Computed values

r²SCAN gives Y4PtBi in P21/m a total magnetic moment per atom of 0.00 μB per atom.